DFT results

rhombohedral IrMo (#166), neutral H interstitial defect, Ir-rich case, periodic cell with 32 atoms | SevenNet-0 (machine-learned potential) | energy of formation 0.61 eV
monoclinic Al<sub>3</sub>GaO<sub>6</sub> (#8), neutral O-site vacancy (site 2 of 6), 40-atom supercell, referenced to the pure elements | PBEsol (remark: doubtful: it includes the strain energy of another functional's geometry) | energy of formation 6.29 eV
tetragonal Cd<sub>2</sub>SeTe (#115), neutral interstitial Se, referenced to the elemental phases, 32 atoms per supercell, biaxial ε<sub>∥</sub> = +2% in (001) | PET-OMat-S (machine-learned potential) | energy of formation 0.96 eV
monoclinic Cl<sub>2</sub>CsK (#11), neutral Cl-site vacancy (7-fold site), 32-atom supercell, referenced to the pure elements | LAK (remark: doubtful: it includes the strain energy of another functional's geometry) | energy of formation 4.77 eV
LaAlSi (I41md), neutral Al-on-La antisite, 30-atom cell, from the pure elements | AM05 (remark: doubtful: it includes the strain energy of another functional's geometry) | energy of formation 4.18 eV
orthorhombic BrCl<sub>3</sub>Li<sub>4</sub> (#65), neutral Cl antisite on the Li site (next to 1 Br and 5 Cl), 32-atom supercell, referenced to the pure elements | PBEsol (remark: doubtful: it includes the strain energy of another functional's geometry) | energy of formation 4.29 eV
NaSn2 (C2/m), neutral Na interstitial, 24-atom cell, Na-rich | PBE (remark: doubtful: it includes the strain energy of another functional's geometry) | energy of formation 0.69 eV
cubic Cd<sub>4</sub>SSe<sub>3</sub> (#215), neutral Cd-site vacancy, 32-atom supercell, referenced to the pure elements | PBEsol+D3 (remark: doubtful: it includes the strain energy of another functional's geometry) | energy of formation 3.58 eV
titanium tungsten molybdenum carbide (TiWMoC2) (#160), neutral C monovacancy (next to 3 Mo and 3 W), 35-atom supercell, elemental reference states | r2SCAN | energy of formation -0.85 eV
cubic PtSiSr (#198), neutral interstitial Pt, 24-atom supercell, referenced to the pure elements | PBE | energy of formation 1.00 eV
Ta5Ge3 (Fmmm), neutral Ta vacancy (4-fold site), 32-atom cell, Ta-rich | r2SCAN | energy of formation 1.60 eV
TaTi3Si4 (Pmmm), neutral Ti-on-Si antisite (site 2 of 2), 32-atom cell, from the pure elements | PET-OMAD-S (machine-learned potential) | energy of formation 0.21 eV